Crystal & Symmetry & System & Theory & Result & experiment \\
\hline
BaInAlTe$_{4}$ (barium indium aluminum telluride) & P4/nbm & - & DFT-HSE06 & a-axis lattice constant 8.691 angstrom; length of lattice vector c 7.041 angstrom; volumetric mass density 4.931 g/cm3; ⟨d$_{NN}$⟩ 2.806 angstrom; min. internuclear distance 2.643 angstrom & - \\
Cs$_{2}$RbInI$_{4}$ (cesium rubidium indium iodide) & P2/m & substitutional Hg impurity at the In site (Hg$_{In}$), 1-in-4 replacement & DFT-HSE06 & a-axis lattice constant 9.166 angstrom; unit-cell edge length b 5.317 angstrom; length of lattice vector c 9.194 angstrom; mean dopant-site bond length (CN = 6) 3.504 angstrom; atomic volume change ΔΩ/Ω$_{0}$ -0.985 % & - \\
GeSe & Amm2 & - & r2SCAN+rVV10 & a-axis lattice constant 3.753 angstrom; unit-cell edge length b 9.208 angstrom; length of lattice vector c 8.293 angstrom; volumetric mass density 5.271 g/cm3; ⟨d$_{NN}$⟩ 2.528 angstrom; average nearest-neighbor distance around Se (CN = 3) 2.603 angstrom & GeSe (orthorhombic, Pnma): density 5.6 g/cm³ (298 K) \\
Ru-Pt compound Ru$_{3}$Pt$_{2}$ & I4/mmm & - & DFT-r2SCAN & a-axis lattice constant 2.706 angstrom; length of lattice vector c 19.49 angstrom & - \\
V$_{3}$GaO$_{8}$ (vanadium gallium oxide) & Cm & - & DFT-r2SCAN & a-axis lattice constant 11.93 angstrom; unit-cell edge length b 3.671 angstrom; length of lattice vector c 6.422 angstrom; interaxial angle β in the conventional cell 106.9 deg & - \\
TaWMo2Co12 & P-6m2 & Re substituting for Mo, 1 in 6 & DFT-r2SCAN & a-axis lattice constant 5.066 angstrom; length of lattice vector c 8.217 angstrom; mean dopant-site bond length (CN = 12) 2.523 angstrom; atomic volume change ΔΩ/Ω$_{0}$ 0.141 % & - \\
Ga$_{2}$Te$_{5}$ (gallium telluride) & I4/m & substitutional Ir impurity at the Ga site (Ir$_{Ga}$), 1-in-8 replacement & DFT-HSE06 & a-axis lattice constant 7.992 angstrom; length of lattice vector c 7.004 angstrom; mean dopant-site bond length (CN = 4) 2.602 angstrom; atomic volume change ΔΩ/Ω$_{0}$ -2.120 % & - \\
CrPt$_{5}$As (chromium platinum arsenide) & P4/mmm & substitutional Pd impurity at the Pt site (Pd$_{Pt}$) (12-fold site), 1-in-20 replacement & DFT-PBEsol & a-axis lattice constant 3.906 angstrom; length of lattice vector c 7.075 angstrom; mean dopant-site bond length (CN = 12) 2.751 angstrom; atomic volume change ΔΩ/Ω$_{0}$ -0.160 % & - \\